DFT results

LuZrPd6(110) slab (space group #225) by DFT (r2SCAN) → surface energy 1.90 J/m²
alpha-SnO (space group #129) by DFT-PBEsol → density 6.51 g/cm³, energy above competing phases -25 meV/atom, states at Fermi level 0.05 per eV per atom; vs measured: density 6.446 g/cm³ (tetragonal)